Calculated properties

Within r²SCAN+D3(BJ), a sheet of TiOCl (Pmmn) (1 layer) is found to have a near-Fermi-level density of states (DOS, window half-width ≈ 0.2 eV) of 0.512 states/eV per atom.
Within PBEsol, the CrPTi(10-10) surface (P-62m) (22.0 Å thin film) (remark: doubtful) is found to have a near-Fermi-level density of states (DOS, window half-width ≈ 0.2 eV) of 0.639 states/eV per atom.
Within PBEsol, the Fe$_2$Mn(001) surface (Fmmm) (11.9 Å thin film) is found to have a near-Fermi-level density of states (DOS, window half-width ≈ 0.2 eV) of 1.259 states/eV per atom, a degree of spin polarisation around E$_F$ of 32.92 % and a largest local spin magnetic moment μ$_{spin}$ of 2.221 μ_B.
Within LDA, NbS$_4$Se$_2$Sn$_2$ (Cm) is found to have a near-Fermi-level density of states (DOS, window half-width ≈ 0.2 eV) of 0.230 states/eV per atom.
the AlCuNi(110) surface (I4mm) (8.2 Å thin film) was studied in PBEsol, where its near-Fermi-level density of states (DOS, window half-width ≈ 0.2 eV) equals 0.474 states/eV per atom.
Within PBE, Ga$_2$LiRu (Fm-3m) is found to have a near-Fermi-level density of states (DOS, window half-width ≈ 0.2 eV) of 0.426 states/eV per atom and a Fermi velocity averaged over the Fermi surface of 7.012 10⁵ m/s.
Within revPBE, hcp Ir (P63/mmc) is found to have a near-Fermi-level density of states (DOS, window half-width ≈ 0.2 eV) of 1.226 states/eV per atom.
Within rVV10, an isolated sheet of GaInNSb (Cm) (layer count 2) is found to have a near-Fermi-level density of states (DOS, window half-width ≈ 0.2 eV) of 0.255 states/eV per atom.
The (110) surface of Ru2HgSi (P4/mmm) (8.3 Å film) was studied in PBEsol, where its near-Fermi-level density of states (DOS, window half-width ≈ 0.2 eV) equals 1.049 states/eV per atom.
Within r²SCAN+D3(BJ), the GaLi$_2$PTe(110) surface (P4/mmm) (7.6 Å thin film) (remark: doubtful) is found to have a near-Fermi-level density of states (DOS, window half-width ≈ 0.2 eV) of 0.310 states/eV per atom.
Within LDA, AgF$_2$ (P2$_1$/c) is found to have a near-Fermi-level density of states (DOS, window half-width ≈ 0.2 eV) of 0.531 states/eV per atom.
Within PBEsol, the (010) surface of InSn (C2/m) (6.8 Å film) is found to have a near-Fermi-level density of states (DOS, window half-width ≈ 0.2 eV) of 0.487 states/eV per atom.
Within r2SCAN, a (010) surface slab of ordered Cs$_{0.5}$Rb$_{0.5}$ (thickness t ≈ 13 Å (ordered-cell indices)) is found to have a near-Fermi-level density of states (DOS, window half-width ≈ 0.2 eV) of 0.993 states/eV per atom.
Within PBEsol, the B1 NSc(001) surface (13.4 Å thin film) is found to have a near-Fermi-level density of states (DOS, window half-width ≈ 0.2 eV) of 0.017 states/eV per atom.
the B2 RuZr(110) surface (9.1 Å thin film) was studied in LDA, where its near-Fermi-level density of states (DOS, window half-width ≈ 0.2 eV) equals 0.776 states/eV per atom.
the orthorhombic GeNi$_2$(001) surface (14.5 Å thin film) was studied in PBE, where its near-Fermi-level density of states (DOS, window half-width ≈ 0.2 eV) equals 0.552 states/eV per atom.